Computed values

formula  space group  case  theory  remark  result
Mo3Al intermetallic  Pm-3n  solute Pd atoms, chemical potentials bounded by the elemental phases or spontaneous vacancy formation, competing compounds not considered  PBEsol on r²SCAN geometries  the same calculation in r2SCAN missed its lab check; this route is in doubt  equilibrium Ea for Mo-vacancy-assisted diffusion from the ground-state site, Mo-rich 6.35 eV; equilibrium activation energy for diffusion by the Mo vacancy mechanism, relative to its most stable site (Al-rich limit) 5.45 eV
MoP  P-6m2  dissolved Ni, rich limits set by the pure elements or spontaneous vacancies, ignoring other compounds  r2SCAN  this method missed its lab check  equilibrium Ea for Mo-vacancy-assisted diffusion from the ground-state site, Mo-rich 6.32 eV; equilibrium activation energy for diffusion by the Mo vacancy mechanism, relative to its most stable site (P-rich limit) 4.53 eV